Simulation summary

- H₂MnFeO₄ (Pmc2₁, orthorhombic), [010] axis strained uniaxially by -1%: DFT-r2SCAN first-shell H bond distance (max.) 0.995 Å, average lateral strain 0.238 %
- LaOH (Fddd, orthorhombic), at 9 GPa: DFT-PBE first-shell H bond distance (max.) 2.306 Å, volume change -8.774 %
- goethite (HFeO₂), (010) in-plane biaxial strain of +3%: DFT-PBE first-shell H bond distance (max.) 0.985 Å, perpendicular strain ε_⊥ along the (010) normal -1.321 %
- PHF₂ (P2₁2₁2₁, orthorhombic), at 3 GPa: r2SCAN+D3(BJ) first-shell H bond distance (max.) 1.398 Å, volume change -13.39 %
- H₂MnO₂ (C2/m, monoclinic), [100] axis strained uniaxially by +1%: rev-vdW-DF2 first-shell H bond distance (max.) 0.980 Å, average lateral strain -0.304 %
- HCoSe₂ (Cmcm, orthorhombic): DFT-r2SCAN first-shell H bond distance (max.) 1.750 Å
- monoclinic cesium bisulfate, [100] axis strained uniaxially by -2.4%: DFT-PBEsol first-shell H bond distance (max.) 1.077 Å, average lateral strain 0.551 %
- Cs₂LiGaH₄F₂ (C2/m, monoclinic), [001] axis strained uniaxially by +1%: DFT-PBEsol first-shell H bond distance (max.) 1.724 Å, average lateral strain -0.079 %
- δ-H₃AlO₃, (001) in-plane biaxial strain of +2%: DFT-PBE first-shell H bond distance (max.) 0.999 Å, perpendicular strain ε_⊥ along the (001) normal -0.372 %
- gamma-HMnO₂ (P2₁/c, monoclinic), at 4 GPa: DFT-r2SCAN first-shell H bond distance (max.) 1.023 Å, volume change -3.179 %
- HFeS₂ (Cmcm, orthorhombic), at 3 GPa: DFT-PBEsol (remark: doubtful) first-shell H bond distance (max.) 1.610 Å, volume change -2.482 %
- TiFeH₂ (Cmmm, orthorhombic), (001) in-plane biaxial strain of -2.4%: DFT-PBE first-shell H bond distance (max.) 1.941 Å
- CaMg₃H₈ (Immm, orthorhombic), at 4.5 GPa: DFT-PBEsol first-shell H bond distance (max.) 2.281 Å, volume change -8.242 %
- LaHO2 (P21/m), -1.5% biaxial strain in the (001) plane: DFT-r2SCAN first-shell H bond distance (max.) 0.967 Å, perpendicular strain ε_⊥ along the (001) normal 1.232 %
- ScAlTe₂H₂ (Pmm2, orthorhombic), at 12 GPa: DFT-PBEsol first-shell H bond distance (max.) 1.929 Å, volume change -15.37 %